{"compound": "Al4LaNi2Sc", "space_group": "Amm2, #38", "method": "r2SCAN meta-GGA", "closest Ni–Al contact distance [Å]": 2.41, "closest Sc–Ni contact distance [Å]": 2.72, "closest La–Ni contact distance [Å]": 2.80}
{"compound": "Au4Ga3La", "space_group": "P4/mmm, #123", "method": "r2SCAN meta-GGA", "enthalpy of formation [eV/atom]": -0.51}
{"compound": "In3SeTe2", "space_group": "I4/mmm, #139", "method": "r2SCAN+rVV10", "reflectance trough wavelength [nm]": 700, "minimum reflectance of the dip [%]": 9}
{"compound": "CsMgUF6", "space_group": "Imma", "method": "r2SCAN+U", "U spin moment magnitude (with SOC) [μ_B]": 2.41}
{"compound": "MnPdSb6", "space_group": "C2/m, #12", "method": "r2SCAN+rVV10", "⟨V_Bader⟩(Mn) [Å³]": 13.7, "⟨V_Bader⟩(Pd) [Å³]": 20.3, "⟨V_Bader⟩(Sb) [Å³]": 29.2}
{"compound": "Ga5Pd2Sc5", "space_group": "Immm, #71", "method": "r2SCAN meta-GGA", "Vzz at the Pd nucleus [×10²¹ V/m²]": 2.02, "Pd quadrupolar asymmetry parameter ηQ": 0.79, "absolute value of eQV_zz/h at the palladium nucleus [MHz]": 32.2, "max. NQR freq. (Pd) [MHz]": 8.82}
{"compound": "La6BiSb2Se3", "space_group": "C2/m", "method": "r2SCAN+rVV10", "plasma energy ħω_p [eV]": 3.39, "√⟨v_F²⟩ [×10⁵ m/s]": 5.63, "bulk resistivity × electron mean free path [×10⁻¹⁶ Ω m²]": 24.9, "lowest free-carrier plasma energy [eV]": 3.22, "ħω_p (max) [eV]": 3.68, "figure of merit ρλ along the optimal transport axis [×10⁻¹⁶ Ω m²]": 21.3}
{"compound": "CrHfN", "space_group": "P4/nmm, #129", "method": "HSE06 hybrid DFT", "calculated band gap [eV]": 0.00}
{"compound": "RuTi2Zn", "space_group": "P4/mmm, #123", "method": "r2SCAN meta-GGA", "remark": "metallic, and in good metals electrons carry most of the heat", "electronic thermal conductivity LσT at room temperature (Wiedemann–Franz) [W m-1 K-1]": 31, "K/μ": 1.96, "vl [km s⁻¹]": 6.20, "vt [km s⁻¹]": 3.42, "average sound speed v_avg [km s⁻¹]": 3.81, "θD [K]": 461, "theoretical minimum κL [W m-1 K-1]": 1.2}
{"compound": "Hf3SbTa", "space_group": "C2/m, #12", "method": "r2SCAN meta-GGA", "mean Bader charge on hafnium atoms [e]": 0.65, "mean Bader charge on tantalum atoms [e]": -0.57, "mean Bader charge on antimony atoms [e]": -1.39}
{"compound": "Sc4AsPTe2", "space_group": "P2/m", "method": "r2SCAN meta-GGA", "density of states at the Fermi energy including spin-orbit interaction [per eV per atom]": 0.46}
{"compound": "TlSb4F13", "space_group": "I-4", "method": "r2SCAN meta-GGA", "energy offset between the first and second valence bands [eV]": 0.17}
{"compound": "BaH2O14Se4V2", "space_group": "P21/c, #14", "method": "r2SCAN+U", "width of the fully spin-polarized energy window below the VBM [eV]": 1.47, "E_CBM(opposite spin) − E_CBM [eV]": 0.65}
{"compound": "CaF12Fr4Mg3", "space_group": "R-3m, #166", "method": "r2SCAN shifted to the HSE06 gap", "RI (long-wavelength limit)": 1.54, "ε∞": 2.37, "real refractive index (589 nm)": 1.55, "Δn(λ → ∞)": 0.002, "Δn(589 nm)": 0.002, "constringence": 88}
{"compound": "At3V", "space_group": "P63/mcm, #193", "method": "HSE06 hybrid DFT", "calculated band gap [eV]": 0.00}
{"compound": "Cs2O6PdPt3", "space_group": "R-3m, #166", "method": "r2SCAN meta-GGA", "closest Pt–O contact distance [Å]": 2.04, "closest Pd–O contact distance [Å]": 2.06, "closest Cs–O contact distance [Å]": 3.11}
{"compound": "Pb2PtBr8", "space_group": "C2/m", "method": "r2SCAN+rVV10 shifted to the HSE06 gap", "RI (long-wavelength limit)": 2.33, "ε∞": 5.43, "real refractive index (589 nm)": 2.58, "Δn(λ → ∞)": 0.097, "Δn(589 nm)": 0.215, "direct-transition absorption onset at α = 1 × 10⁴ cm⁻¹ [eV]": 2.35}
{"compound": "CoGeV", "space_group": "Pnma, #62", "method": "r2SCAN meta-GGA", "density of states at the Fermi level [per eV per atom]": 0.25}
{"compound": "F6NbRb", "space_group": "R-3, #148", "method": "r2SCAN meta-GGA", "enthalpy of formation [eV/atom]": -3.42}
{"compound": "GdInIr", "space_group": "P-62m, #189", "method": "r2SCAN meta-GGA", "largest on-site spin moment (sphere-integrated) [μ_B]": 7.09}
{"compound": "AgAlBr3Cl", "space_group": "P1", "method": "HSE06 hybrid DFT", "calculated smallest direct band-gap energy Eg,dir [eV]": 4.70, "calculated band gap including spin-orbit coupling [eV]": 4.57}
{"compound": "Ba2NiTcO6", "space_group": "R-3m", "method": "r2SCAN+U", "local magnetic moment on Ni [μ_B]": 1.68}
{"compound": "Mg2S6Tl3U", "space_group": "C2/m, #12", "method": "r2SCAN meta-GGA", "E_hull [meV per atom]": 0.0, "cohesive energy (E_coh) [eV/atom]": 3.96, "D_calc [g/cc]": 6.29, "ΔEf with SOC [eV/atom]": -1.195}
{"compound": "Rh2Ta3V3", "space_group": "R32, #155", "method": "r2SCAN meta-GGA", "density of states at the Fermi energy including spin-orbit interaction [per eV per atom]": 0.49, "E_coh with spin-orbit coupling [eV/atom]": 6.21}